{"compound": "YBCO-124 (Ba2YCu4O8)", "method": "HSEsol", "elastic constant C33 [GPa]": 221, "elastic constant C44 [GPa]": 6.9, "elastic constant C66 [GPa]": 62.4}
{"compound": "cubic YB₆", "space_group": "No. 221", "method": "PBEsol", "elastic constant C33 [GPa]": 473, "elastic constant C44 [GPa]": 31.9, "elastic constant C66 [GPa]": 31.9}
{"compound": "Eu", "space_group": "Im-3m", "method": "PBE+D3", "elastic constant C33 [GPa]": 19.5, "elastic constant C44 [GPa]": 19.8, "elastic constant C66 [GPa]": 19.8}
{"compound": "tetragonal PbBrF", "space_group": "No. 129", "method": "AM05", "elastic constant C33 [GPa]": 14.5, "elastic constant C44 [GPa]": 16.2, "elastic constant C66 [GPa]": 27.2}
{"compound": "A15 Nb3Sn", "space_group": "Pm-3n", "method": "rVV10", "elastic constant C33 [GPa]": 225, "elastic constant C44 [GPa]": 25.1, "elastic constant C66 [GPa]": 25.1, "experiment": "C44 39.6 GPa (single crystal, 300 K, 24.5 at.% Sn, ultrasonic)"}
{"compound": "InSb-I", "method": "r2SCAN+D4", "elastic constant C33 [GPa]": 64.9, "elastic constant C44 [GPa]": 29.9, "elastic constant C66 [GPa]": 29.9, "experiment": "C44 30 GPa (cubic, single crystal, 298 K, adiabatic)"}
{"compound": "FeSiO₃ orthopyroxene", "method": "PBE0", "elastic constant C33 [GPa]": 122, "elastic constant C44 [GPa]": 46.9, "elastic constant C66 [GPa]": 56.8}
{"compound": "cubic Bi₁₂SiO₂₀", "space_group": "No. 197", "method": "r2SCAN+D3", "elastic constant C33 [GPa]": 139, "elastic constant C44 [GPa]": 26.4, "elastic constant C66 [GPa]": 26.4, "experiment": "C44 24.7 GPa (cubic, single crystal, 298 K)"}